Computed values

Nb₆FeRh in Pm-3, no. 200, neutral iron vacancy defect (VFe), 32-atom supercell, referenced to the pure elements | HSE (remark: doubtful: it includes the strain energy of another functional's geometry) | E_form 1.94 eV
Zr₂Zn₃ in P4/mbm, no. 127, neutral zirconium vacancy defect (VZr), Zr-rich limit, 30-atom supercell | GGA-PBEsol | E_form 3.43 eV
Ga5AlN3P3 in Cm, neutral Ga vacancy (next to 4 P), 36-atom cell, from the pure elements | AM05 (remark: doubtful: it includes the strain energy of another functional's geometry) | E_form 2.11 eV
LaYAl₂O₆ in Imm2, no. 44, neutral aluminum vacancy defect (VAl), 40-atom supercell, referenced to the pure elements | MACE-MPA-0 (machine-learned potential) | E_form 11.23 eV
BaY₂O₄ in Fd-3m, no. 227, neutral barium vacancy defect (VBa), 28-atom supercell, referenced to the pure elements | r2SCAN+D3(BJ) | E_form 9.42 eV
MnIn₂GeO₆ in R3, no. 146, neutral antisite indium on the manganese sublattice (InMn), 40-atom supercell, referenced to the pure elements | r2SCAN+rVV10 (remark: doubtful: it includes the strain energy of another functional's geometry) | E_form 1.56 eV
Hf₂N in Pnnm, no. 58, neutral hydrogen interstitial defect (Hᵢ), N-rich limit, 24-atom supercell | GGA-PBEsol | E_form -0.69 eV
CdHgZn₆Te₈ in Cm, no. 8, neutral tellurium vacancy defect (VTe) (site 2 of 8), 32-atom supercell, referenced to the pure elements | r²SCAN | E_form 3.22 eV
Sr₂HfTiO₆ in C2/m, no. 12, neutral fluorine interstitial defect (Fᵢ), 30-atom supercell, referenced to the pure elements | SevenNet-0+D3(BJ) (machine-learned potential) | E_form -0.05 eV
Ga₄Al₄N₇P in Cm, no. 8, neutral native phosphorus interstitial (Pᵢ), 32-atom supercell, referenced to the pure elements | r²SCAN | E_form 5.23 eV
Cs₃KAu₂P₂ in Pm, no. 6, neutral antisite gold on the potassium sublattice (AuK), 32-atom supercell, referenced to the pure elements | r2SCAN+D4 | E_form 1.23 eV
In₃Al₃As₄Sb₂ in Cm, no. 8, neutral oxygen interstitial defect (Oᵢ), 36-atom supercell, referenced to the pure elements | AM05 (remark: doubtful: it includes the strain energy of another functional's geometry) | E_form -1.77 eV